Simulation summary

Q: What does rev-vdW-DF2 give for the band of the Si-O stretch of OH bonded to Si (mixed with the bend of OH bonded to Si; motion of the slab's own bonds; one mode per cell) at the reacting site before the step Hf-O-H* + Hf(NMe2)4 → Hf-O-Hf(NMe2)3* + HNMe2 (earlier: HfCl4 binds at O-H and loses Cl as HCl, then H2O replaces the grafted group's Cl with OH, releasing HCl (three times)) on α-cristobalite SiO2(101) with 4.9 single silanols per nm² (1.6 nm² cell)?
A: The average interatomic distance in the bonds that stretch is 1.628 Å.